First-principles data

When ordered Mn2Ga0.5Al0.5(100) (Cmmm) (5.8-Å-thick slab) is calculated with HISS, the density of states within about 0.2 eV of the Fermi energy is 0.282 states/eV per atom and the largest local magnetic moment (spin contribution) is 4.040 μB.